DFT results

Compound & Symmetry & Case & Functional & Result \\
\hline
ZrTi4N & C2/c, No. 15 & Pt at infinite dilution & r2SCAN & enthalpy of solution of Pt -1.95 eV; Pt dissolution enthalpy under solute-saturated conditions 0.82 eV; ΔV per Pt atom -9.9 Å3 \\
Sr2LaBiO6 & P21/c, No. 14 & - & G0W0 with spin-orbit coupling & computed electronic band gap 4.0 eV \\